We ran r²SCAN on Si-site S at the symmetric tilt grain boundary with (114) boundary plane and [11̄0] tilt axis in C11b MoSi₂ (substituted for the most compressed Si atom, one solute atom per 0.81 nm² of grain boundary) (remark: not checked against measurements) and found that its segregation energy from a substitutional site in bulk MoSi2 (negative if bound) is -0.14 eV.